Relaxed structures from a DFT study of Re on Si's site at the 30° Shockley partial in Si (Fd-3m)

They can include metastable forms and reference structures, such as a clean host or a free molecule. Learned potentials proposed many of the starting structures, and made any amorphous part.

The defect in the dipole's cell (ReSi575, charge -1), relaxed in r2SCAN:
576
Lattice="20.5541 -18.8822 0.9265 19.5229 18.8822 -0.7957 0 0 15.3992" pbc="T T T"
Si 11.991 9.028 -0.319
Si 27.575 9.809 -0.265
Si 16.503 5.889 -0.152
Si 25.396 6.66 -0.165
Si 25.368 9.01 -0.18
Si 14.224 9.832 -0.218
Si 14.236 12.209 -0.217
Si 16.558 3.532 -0.081
Si 23.243 3.523 -0.055
Si 23.184 5.876 -0.117
Si 18.73 6.668 -0.121
Si 18.706 9.025 -0.143
Si 20.932 9.805 -0.135
Si 20.935 12.162 -0.113
Si 23.156 12.945 -0.135
Si 16.483 12.97 -0.137
Si 16.526 15.333 -0.08
Si 23.187 15.302 -0.074
Si 21.033 2.739 -0.036
Si 18.774 16.113 -0.039
Si 12.383 -0.413 0.142
Si 18.933 -0.396 0.086
Si 14.557 0.388 0.071
Si 21.143 0.385 0.068
Si 12.423 -2.78 0.266
Si 25.768 -2.745 0.264
Si 28.089 -6.664 0.408
Si 10.289 -6.038 0.435
Si 10.283 -3.729 0.435
Si 30.324 -5.846 0.515
Si 30.332 -3.46 0.456
Si 8.05 -6.738 0.553
Si 5.873 -2.778 0.666
Si 32.587 -2.691 0.805
Si 5.947 -0.396 0.839
Si 3.782 0.406 0.923
Si 39.475 -0.396 1.018
Si 37.259 0.405 1.035
Si 32.769 -0.334 1.197
Si 4.061 2.761 1.155
Si 6.33 3.526 1.24
Si 6.376 5.891 1.317
Si 33.106 3.616 1.435
Si 33.13 5.951 1.482
Si 8.625 6.644 1.518
Si 28.705 6.718 1.626
Si 28.689 9.054 1.643
Si 10.876 9.835 1.582
Si 9.182 -0.626 1.716
Si 10.952 2.691 1.68
Si 30.902 2.883 1.717
Si 13.139 5.877 1.681
Si 15.353 9.038 1.72
Si 13.178 3.514 1.764
Si 26.564 3.533 1.815
Si 19.849 5.881 1.815
Si 26.513 5.887 1.754
Si 15.368 6.674 1.753
Si 22.069 6.66 1.808
Si 22.04 9.014 1.789
Si 17.586 9.815 1.775
Si 24.258 9.794 1.754
Si 24.252 12.144 1.774
Si 17.596 12.177 1.791
Si 19.829 12.956 1.816
Si 17.689 2.746 1.869
Si 24.363 2.741 1.875
Si 19.908 3.525 1.878
Si 19.873 15.314 1.877
Si 22.102 16.105 1.87
Si 15.608 -0.399 2.045
Si 22.287 -0.4 1.993
Si 28.817 -0.379 2
Si 11.245 0.365 2.038
Si 17.817 0.392 2.01
Si 24.494 0.387 1.961
Si 17.95 -16.119 2.084
Si 20.179 -15.326 2.069
Si 20.233 -12.967 2.144
Si 20.185 -3.534 2.118
Si 15.73 -2.753 2.13
Si 22.404 -2.753 2.126
Si 15.819 -12.156 2.201
Si 22.464 -12.182 2.164
Si 15.822 -9.807 2.229
Si 22.485 -9.822 2.196
Si 18.038 -9.025 2.191
Si 24.718 -9.043 2.245
Si 18.018 -6.672 2.18
Si 24.71 -6.68 2.226
Si 13.572 -5.904 2.243
Si 20.236 -5.889 2.172
Si 13.53 -3.551 2.193
Si 26.909 -3.529 2.23
Si 26.941 -5.893 2.306
Si 9.167 -2.886 2.326
Si 29.132 -2.707 2.313
Si 30.877 0.615 2.296
Si 29.2 -9.855 2.404
Si 11.388 -9.064 2.351
Si 11.376 -6.726 2.372
Si 31.449 -6.666 2.467
Si 6.943 -5.964 2.498
Si 6.957 -3.624 2.542
Si 33.694 -5.897 2.643
Si 33.736 -3.531 2.703
Si 7.247 0.362 2.692
Si 36.002 -2.767 2.794
Si 2.696 -0.406 2.829
Si 0.501 0.4 2.862
Si 36.267 -0.409 2.992
Si 34.103 0.398 3.044
Si 7.475 2.702 3.148
Si 34.196 2.771 3.301
Si 32.028 6.72 3.428
Si 9.747 3.429 3.535
Si 9.753 5.82 3.477
Si 11.993 9.023 3.532
Si 29.8 3.716 3.608
Si 29.79 6.024 3.564
Si 11.99 6.643 3.579
Si 14.232 9.81 3.639
Si 27.584 9.809 3.595
Si 14.324 2.736 3.731
Si 27.663 2.763 3.75
Si 16.496 5.89 3.699
Si 23.19 5.879 3.734
Si 18.725 6.668 3.729
Si 25.402 6.668 3.686
Si 18.703 9.028 3.706
Si 25.371 9.019 3.672
Si 20.93 9.808 3.714
Si 14.253 12.177 3.65
Si 20.937 12.167 3.735
Si 23.162 12.949 3.713
Si 16.493 12.954 3.724
Si 21.039 2.742 3.815
Si 16.55 3.53 3.772
Si 23.249 3.524 3.797
Si 16.546 15.313 3.79
Si 23.204 15.308 3.771
Si 18.785 16.105 3.822
Si 18.969 -0.393 3.93
Si 25.536 -0.399 3.941
Si 21.177 0.389 3.917
Si 27.708 0.396 3.905
Si 21.271 -16.118 3.983
Si 16.88 -15.312 4.036
Si 23.513 -15.326 4.013
Si 19.063 -2.748 4.033
Si 12.23 -0.429 4.048
Si 14.446 0.386 3.951
Si 16.916 -12.956 4.106
Si 23.573 -12.966 4.09
Si 19.136 -12.172 4.08
Si 19.146 -9.815 4.112
Si 21.37 -9.033 4.118
Si 21.353 -6.676 4.106
Si 16.905 -5.89 4.106
Si 23.579 -5.899 4.136
Si 16.854 -3.537 4.055
Si 23.532 -3.542 4.074
Si 12.416 -2.775 4.123
Si 25.752 -2.748 4.118
Si 25.816 -12.191 4.159
Si 12.509 -9.832 4.248
Si 25.843 -9.823 4.183
Si 14.714 -9.027 4.164
Si 14.695 -6.678 4.156
Si 28.084 -9.044 4.301
Si 28.093 -6.664 4.256
Si 10.244 -5.914 4.293
Si 10.224 -3.553 4.299
Si 30.342 -3.453 4.296
Si 8.045 -6.727 4.411
Si 30.331 -5.843 4.353
Si 5.91 -2.797 4.508
Si 32.631 -2.738 4.631
Si 6.113 -0.433 4.628
Si 3.899 0.388 4.731
Si 30.938 0.612 4.754
Si 33 -0.404 4.949
Si 39.507 -0.408 4.918
Si 37.328 0.401 4.958
Si 4.077 2.751 4.995
Si 6.341 3.514 5.073
Si 6.383 5.883 5.158
Si 33.137 3.615 5.257
Si 33.143 5.952 5.325
Si 30.943 2.859 5.436
Si 8.63 6.641 5.363
Si 10.875 9.836 5.429
Si 10.924 2.679 5.545
Si 13.129 5.866 5.535
Si 28.705 6.717 5.527
Si 28.691 9.055 5.517
Si 13.162 3.499 5.619
Si 26.508 5.894 5.614
Si 15.362 6.666 5.611
Si 15.352 9.031 5.583
Si 22.037 9.016 5.638
Si 17.587 9.808 5.63
Si 24.254 9.794 5.606
Si 24.246 12.143 5.629
Si 17.693 2.748 5.716
Si 24.362 2.741 5.736
Si 19.911 3.528 5.727
Si 26.56 3.541 5.673
Si 19.849 5.883 5.663
Si 22.068 6.663 5.655
Si 17.602 12.168 5.652
Si 19.834 12.953 5.67
Si 19.882 15.311 5.735
Si 22.113 16.105 5.719
Si 29.002 -0.352 5.764
Si 17.837 0.395 5.833
Si 17.959 -16.114 5.941
Si 20.184 -15.318 5.925
Si 15.639 -0.399 5.851
Si 22.27 -0.4 5.877
Si 24.473 0.387 5.869
Si 20.237 -12.96 5.997
Si 15.828 -12.152 6.046
Si 22.466 -12.175 6.016
Si 22.488 -9.815 6.047
Si 18.04 -9.024 6.043
Si 18.017 -6.671 6.034
Si 20.234 -5.889 6.025
Si 13.536 -3.555 6.042
Si 20.182 -3.534 5.971
Si 15.735 -2.753 5.973
Si 22.4 -2.754 5.981
Si 11.09 0.347 5.988
Si 15.825 -9.804 6.079
Si 24.722 -9.035 6.096
Si 24.718 -6.672 6.075
Si 13.577 -5.907 6.086
Si 26.925 -3.514 6.074
Si 11.389 -9.065 6.177
Si 11.379 -6.729 6.173
Si 26.953 -5.882 6.152
Si 29.16 -2.692 6.153
Si 29.201 -9.859 6.252
Si 31.445 -6.664 6.316
Si 9.139 -2.874 6.304
Si 6.933 -5.961 6.357
Si 6.937 -3.623 6.422
Si 33.696 -5.915 6.495
Si 33.743 -3.555 6.558
Si 36 -2.77 6.649
Si 7.08 0.39 6.645
Si 2.759 -0.406 6.651
Si 0.563 0.397 6.71
Si 36.221 -0.407 6.866
Si 34.051 0.432 6.894
Si 9.135 -0.621 6.956
Si 7.444 2.719 7.019
Si 34.177 2.786 7.158
Si 9.745 5.826 7.332
Si 32.036 6.719 7.273
Si 9.731 3.438 7.392
Si 29.843 5.897 7.407
Si 11.985 6.647 7.43
Si 11.991 9.027 7.382
Si 27.57 9.821 7.445
Si 29.874 3.534 7.458
Si 25.392 6.664 7.543
Si 25.365 9.014 7.523
Si 14.227 9.821 7.498
Si 14.244 12.193 7.52
Si 14.336 2.736 7.578
Si 27.683 2.761 7.593
Si 16.557 3.534 7.621
Si 16.502 5.891 7.551
Si 23.18 5.881 7.586
Si 18.729 6.669 7.581
Si 18.705 9.027 7.561
Si 20.93 9.806 7.568
Si 20.933 12.163 7.591
Si 23.155 12.946 7.568
Si 16.49 12.958 7.577
Si 23.186 15.303 7.63
Si 27.907 0.425 7.74
Si 21.035 2.741 7.668
Si 23.246 3.528 7.652
Si 16.54 15.318 7.65
Si 18.785 16.108 7.675
Si 21.284 -16.118 7.831
Si 12.38 -0.412 7.842
Si 18.928 -0.395 7.791
Si 25.683 -0.394 7.769
Si 14.555 0.388 7.771
Si 21.137 0.386 7.779
Si 16.873 -15.313 7.89
Si 23.525 -15.328 7.856
Si 23.579 -12.967 7.936
Si 19.135 -12.171 7.932
Si 16.847 -3.535 7.908
Si 23.543 -3.534 7.921
Si 19.056 -2.749 7.885
Si 16.915 -12.956 7.957
Si 25.822 -12.197 8.004
Si 19.148 -9.814 7.963
Si 25.845 -9.828 8.031
Si 14.71 -9.031 8.015
Si 21.372 -9.031 7.969
Si 14.685 -6.681 8.009
Si 21.36 -6.673 7.955
Si 16.897 -5.889 7.958
Si 23.586 -5.893 7.985
Si 12.422 -2.779 7.966
Si 25.771 -2.749 7.966
Si 12.496 -9.818 8.096
Si 28.084 -9.046 8.149
Si 28.092 -6.665 8.106
Si 10.287 -6.034 8.136
Si 10.282 -3.726 8.135
Si 30.328 -5.841 8.205
Si 30.331 -3.448 8.153
Si 8.047 -6.729 8.258
Si 5.871 -2.776 8.369
Si 32.624 -2.764 8.476
Si 5.942 -0.395 8.545
Si 3.775 0.406 8.634
Si 33.013 -0.441 8.778
Si 39.522 -0.405 8.762
Si 37.324 0.396 8.813
Si 4.058 2.76 8.858
Si 6.328 3.526 8.94
Si 6.374 5.89 9.018
Si 33.135 3.601 9.139
Si 33.142 5.943 9.172
Si 8.624 6.644 9.218
Si 28.714 6.708 9.324
Si 28.694 9.049 9.341
Si 10.874 9.837 9.279
Si 9.18 -0.624 9.414
Si 10.951 2.692 9.38
Si 30.962 2.802 9.422
Si 13.137 5.878 9.382
Si 15.352 9.036 9.435
Si 13.176 3.515 9.464
Si 26.588 3.531 9.523
Si 19.848 5.881 9.516
Si 26.52 5.886 9.456
Si 15.367 6.672 9.46
Si 22.067 6.662 9.51
Si 22.039 9.015 9.49
Si 17.586 9.814 9.482
Si 24.257 9.794 9.457
Si 24.252 12.144 9.475
Si 17.596 12.175 9.507
Si 19.828 12.955 9.524
Si 31.089 0.477 9.619
Si 17.689 2.745 9.569
Si 24.381 2.744 9.577
Si 19.909 3.526 9.579
Si 19.874 15.312 9.593
Si 22.102 16.104 9.578
Si 15.604 -0.399 9.745
Si 22.3 -0.399 9.694
Si 28.962 -0.421 9.743
Si 11.243 0.365 9.737
Si 17.811 0.392 9.711
Si 24.513 0.391 9.664
Si 17.958 -16.117 9.791
Si 20.184 -15.323 9.772
Si 20.237 -12.965 9.847
Si 20.189 -3.532 9.818
Si 15.729 -2.753 9.83
Si 22.41 -2.752 9.828
Si 15.827 -12.157 9.899
Si 22.466 -12.182 9.865
Si 15.825 -9.808 9.928
Si 22.485 -9.823 9.896
Si 18.041 -9.024 9.891
Si 24.717 -9.046 9.945
Si 18.021 -6.671 9.88
Si 24.71 -6.685 9.925
Si 13.572 -5.904 9.943
Si 20.239 -5.887 9.872
Si 13.53 -3.552 9.892
Si 26.909 -3.545 9.925
Si 11.39 -9.064 10.049
Si 26.939 -5.904 10.005
Si 9.166 -2.884 10.026
Si 29.134 -2.746 10.033
Si 29.199 -9.855 10.104
Si 11.376 -6.726 10.07
Si 31.442 -6.664 10.168
Si 6.941 -5.96 10.202
Si 6.957 -3.621 10.244
Si 33.678 -5.874 10.363
Si 7.248 0.363 10.393
Si 33.695 -3.5 10.453
Si 35.975 -2.764 10.502
Si 2.699 -0.408 10.553
Si 0.505 0.396 10.603
Si 36.197 -0.405 10.723
Si 34.008 0.393 10.812
Si 7.475 2.703 10.849
Si 34.197 2.764 11.014
Si 32.037 6.712 11.118
Si 9.747 3.43 11.236
Si 9.752 5.822 11.178
Si 29.813 5.977 11.238
Si 11.99 9.029 11.233
Si 11.988 6.648 11.279
Si 14.224 9.825 11.346
Si 27.587 9.803 11.292
Si 14.323 2.736 11.431
Si 29.849 3.656 11.364
Si 16.497 5.886 11.401
Si 23.192 5.878 11.433
Si 18.724 6.667 11.431
Si 25.406 6.662 11.388
Si 18.704 9.025 11.409
Si 25.374 9.014 11.371
Si 20.93 9.807 11.417
Si 14.235 12.198 11.365
Si 20.94 12.165 11.438
Si 23.164 12.948 11.415
Si 16.479 12.968 11.43
Si 21.045 2.741 11.513
Si 27.689 2.758 11.469
Si 16.549 3.527 11.472
Si 23.257 3.524 11.496
Si 16.519 15.33 11.501
Si 23.208 15.306 11.474
Si 18.765 16.108 11.527
Si 18.97 -0.394 11.627
Si 25.597 -0.394 11.624
Si 21.179 0.388 11.612
Si 21.267 -16.118 11.691
Si 16.876 -15.312 11.74
Si 23.51 -15.326 11.717
Si 19.064 -2.749 11.732
Si 12.229 -0.429 11.747
Si 14.444 0.385 11.651
Si 27.793 0.375 11.67
Si 16.916 -12.956 11.808
Si 23.57 -12.967 11.793
Si 19.135 -12.17 11.781
Si 19.148 -9.813 11.813
Si 21.372 -9.03 11.818
Si 21.359 -6.672 11.806
Si 16.906 -5.891 11.806
Si 23.586 -5.893 11.835
Si 16.854 -3.538 11.754
Si 23.548 -3.533 11.774
Si 12.416 -2.775 11.823
Si 25.777 -2.748 11.82
Re 30.23 1.021 11.759
Si 25.813 -12.194 11.86
Si 12.509 -9.838 11.942
Si 25.839 -9.828 11.884
Si 14.714 -9.03 11.862
Si 14.695 -6.68 11.855
Si 28.077 -9.05 12.003
Si 28.083 -6.674 11.959
Si 10.245 -5.916 11.992
Si 10.224 -3.554 11.998
Si 30.323 -3.49 12.005
Si 8.047 -6.732 12.109
Si 30.315 -5.861 12.057
Si 5.913 -2.796 12.211
Si 32.512 -2.565 12.308
Si 6.122 -0.433 12.332
Si 32.343 -0.11 12.448
Si 3.912 0.388 12.437
Si 39.447 -0.404 12.639
Si 37.243 0.401 12.692
Si 4.078 2.752 12.697
Si 6.342 3.516 12.774
Si 6.383 5.884 12.859
Si 33.13 3.627 12.965
Si 33.139 5.957 13.024
Si 8.629 6.643 13.064
Si 10.873 9.84 13.132
Si 10.925 2.678 13.245
Si 30.975 2.801 13.197
Si 13.128 5.868 13.235
Si 28.719 6.687 13.207
Si 28.698 9.032 13.203
Si 13.162 3.5 13.318
Si 26.518 5.878 13.308
Si 15.361 6.665 13.309
Si 15.351 9.03 13.279
Si 22.04 9.013 13.337
Si 17.585 9.81 13.328
Si 24.257 9.791 13.304
Si 24.249 12.14 13.327
Si 17.599 12.172 13.346
Si 17.694 2.745 13.413
Si 24.37 2.738 13.431
Si 19.912 3.526 13.423
Si 26.574 3.523 13.391
Si 19.851 5.881 13.362
Si 22.069 6.66 13.354
Si 19.832 12.954 13.368
Si 19.879 15.313 13.429
Si 22.111 16.104 13.416
Si 15.639 -0.401 13.549
Si 29.116 -0.354 13.476
Si 17.837 0.392 13.53
Si 24.49 0.385 13.548
Si 17.94 -16.116 13.649
Si 20.17 -15.321 13.629
Si 22.283 -0.402 13.561
Si 20.23 -12.962 13.7
Si 22.461 -12.175 13.718
Si 15.823 -12.149 13.745
Si 22.487 -9.815 13.747
Si 18.04 -9.022 13.742
Si 18.019 -6.669 13.734
Si 20.236 -5.888 13.724
Si 13.536 -3.557 13.741
Si 20.186 -3.533 13.669
Si 15.735 -2.754 13.671
Si 22.405 -2.755 13.678
Si 11.092 0.347 13.688
Si 15.826 -9.803 13.778
Si 24.72 -9.034 13.797
Si 24.721 -6.669 13.776
Si 13.577 -5.91 13.784
Si 26.944 -3.501 13.782
Si 11.39 -9.072 13.873
Si 11.379 -6.735 13.871
Si 26.954 -5.873 13.854
Si 29.183 -2.684 13.865
Si 29.2 -9.857 13.953
Si 31.435 -6.661 14.018
Si 9.142 -2.876 14.004
Si 6.936 -5.964 14.055
Si 6.941 -3.626 14.122
Si 33.659 -5.839 14.183
Si 33.666 -3.446 14.227
Si 35.939 -2.732 14.341
Si 2.756 -0.407 14.344
Si 7.09 0.391 14.344
Si 0.557 0.397 14.398
Si 35.961 -0.356 14.535
Si 33.677 0.463 14.524
Si 9.141 -0.623 14.658
Si 7.447 2.721 14.718
Si 34.137 2.779 14.864
Si 9.746 5.827 15.031
Si 32.03 6.719 14.974
Si 9.733 3.439 15.092
Si 29.87 3.548 15.142
Si 29.835 5.901 15.111
Si 11.986 6.648 15.13
Si 14.337 2.735 15.277
Si 27.69 2.739 15.307
Si 27.887 0.387 15.364
Si 21.28 -16.118 15.529
Si 25.665 -0.394 15.461
Si 16.844 -15.322 15.596
Si 23.522 -15.327 15.555
Si 23.577 -12.967 15.635
Si 19.123 -12.176 15.632
Si 16.847 -3.535 15.606
Si 23.543 -3.535 15.622
Si 19.057 -2.749 15.582
Si 16.9 -12.963 15.657
Si 25.82 -12.197 15.704
Si 19.144 -9.818 15.662
Si 25.844 -9.827 15.731
Si 14.708 -9.031 15.714
Si 21.369 -9.033 15.669
Si 14.685 -6.682 15.708
Si 21.358 -6.674 15.655
Si 16.896 -5.889 15.657
Si 23.584 -5.893 15.684
Si 12.495 -9.819 15.796
Si 28.082 -9.044 15.85
